Calculated properties

r2SCAN+rVV10 predicts that the etch step H2O2(g) → H2O (near the surface, with no covalent bond to it) + O (on the site's own Si and its neighbour Si), with the surface's Si-Si (the named bond) parted (the first reaction of H2O2 near the Si-Si chain bond of (*Si)(*SiH)2SiF) on slab of Si(110) whose top-layer atoms are each capped with one H (in-plane cell area of 1.25 nm²) (remark: its k-points omit Γ, so the gap may be too wide) has a theoretical pre-reaction bandgap of the thin slab with surface states of 2.08 eV, a theoretical HOMO–LUMO gap of the thin slab at the transition state, including surface states of 0.83 eV and a theoretical electronic band gap of the product-adsorbed thin slab, with surface states included of 2.04 eV.

HSE06-D3(BJ)//r2SCAN+rVV10 gives the etch step (*Si)2SiCl2 + HCl(g) → (*Si)SiCl3 + *SiH (HCl breaking the Si-Si back bond; once the site has reacted with 1 HCl) on Cl-terminated Si0.5Ge0.5(100)-(2×1) with one Cl per dimer atom (Si site with initial bond lengths Si–Cl 2.06 and 2.07 Å, Si–Si 2.36 and 2.38 Å, cleavage of the 2.38 Å bond, 1.22 nm² surface cell) (remark: includes the strain of a crowded layer; its k-points omit Γ, so the gap may be too wide; one random arrangement of the alloy) a theoretical pre-reaction bandgap of the thin slab with surface states of 1.94 eV, a pre-reaction highest occupied energy level of the slab with respect to vacuum of -6.59 eV and a pre-reaction lowest unoccupied energy level of the slab with respect to vacuum of -4.65 eV.

r2SCAN+rVV10 predicts that the reaction Si-O-H* + SiH3(NiPr2) → Si-O-SiH3* + HNiPr2 (next cycle's ligand exchange; following O-H* + SiCl4 → O-SiCl3* + HCl and then O-SiCl3* + H2O → O-SiCl2(OH)* + HCl and then O-SiCl2(OH)* + H2O → O-SiCl(OH)2* + HCl and then O-SiCl(OH)2* + H2O → O-Si(OH)3* + HCl; the grafted Si is bonded to one O of the surface) on α-cristobalite SiO2(101) surface with 4.9 single silanol groups/nm² (simulation cell of area 1.63 nm²) (remark: the saddle covers only part of the step) has a theoretical HOMO–LUMO gap of the thin slab at the TS (including surface states) of 5.88 eV.

HSE06-D3(BJ)//r2SCAN+rVV10 gives the etch step (*N)2SiF2 + H(g) → (*N)SiF2• + *NH (H• breaking the Si-N back bond, from the N side; once the site has reacted with 1 HF; the site also has a dative bond to *NH2) on β-Si3N4(0001) with 6.0 × 10¹⁴ F/cm² and 6.0 × 10¹⁴ NH/cm² (in-plane cell area of 1.50 nm²) (remark: one edge is a state of the slab's back) a theoretical pre-reaction bandgap of the thin slab with surface states of 5.01 eV, a pre-reaction highest occupied energy level of the slab with respect to vacuum of -7.13 eV and a pre-reaction lowest unoccupied energy level of the slab with respect to vacuum of -2.12 eV.

HSE06-D3(BJ)//r2SCAN+rVV10 predicts that the etch step (*Ge)3Ge(CH3) + H2O(g) → (*Ge)2Ge(CH3)(OH) + *GeH (H2O breaking the Ge-Ge back bond) on slab of Ge(111) whose top-layer atoms are each capped with one H (in-plane cell area of 1.25 nm²) (remark: its k-points omit Γ, so the gap may be too wide) has a theoretical pre-reaction bandgap of the thin slab with surface states of 1.82 eV, a pre-reaction highest occupied energy level of the slab with respect to vacuum of -4.74 eV, a pre-reaction lowest unoccupied energy level of the slab with respect to vacuum of -2.92 eV, a theoretical HOMO–LUMO gap of the thin slab at the transition state, including surface states of 1.74 eV and a theoretical electronic band gap of the product-adsorbed thin slab, with surface states included of 1.88 eV.